Calculated properties

Formula; Symmetry; System; Theory; Remark; Substitution energy [eV]
Ba3Ru2BiO9; P-3m1; N substituting for O (next to 1 Ru), 1 in 18; SevenNet-0 (machine-learned potential); -; 3.05
Cd3Hg2S3Se2; No. 5; In_{Hg}, 1 of 6 replaced; HSE06 hybrid DFT; doubtful: it includes the strain energy of another functional's geometry; -0.21
γ2-Mn5Al8; R3m; Pd substituting for Al (next to 9 Al and 3 Mn), 1 in 16; r2SCAN meta-GGA; doubtful: the run may have ended in a false, metastable or unconverged electronic or spin state; -1.80
MoSi7C8; I-4m2; Bi substituting for Si (site 2 of 2), 1 in 14; rev-vdW-DF2; doubtful: it includes the strain energy of another functional's geometry; 5.38
ZrTaN3; Pnma; Ge substituting for Ta, 1 in 8; DFT (PBEsol); -; 5.11
WMo3S2Se6; Pm; Ta substituting for Mo (site 2 of 3), 1 in 6; HSE06 hybrid DFT; doubtful: it includes the strain energy of another functional's geometry; -0.20
Fr2NaFeCl6; Fm-3m; Mg substituting for Fe, 1 in 4; MS1; doubtful: it includes the strain energy of another functional's geometry; -1.61
PbS; No. 11; Al_{Pb} (6-fold site), 1 of 16 replaced; SevenNet-0 (machine-learned potential); -; -1.15
Mg4Au2Sn; No. 166; In_{Sn}, 1 of 4 replaced; DFT-LDA; doubtful: it includes the strain energy of another functional's geometry; -0.10
KInO2; No. 166; Zn_{In}, 1 of 7 replaced; PBEsol+D3; doubtful: it includes the strain energy of another functional's geometry; 2.47
HfZrTa2Te8; No. 164; I_{Te} (site 1 of 4), 1 of 24 replaced; r2SCAN+D3(BJ)-ATM; -; -0.39
Zr3SiO8; I-42m; S substituting for O (4-fold site), 1 in 32; HSE06 hybrid DFT; -; 4.44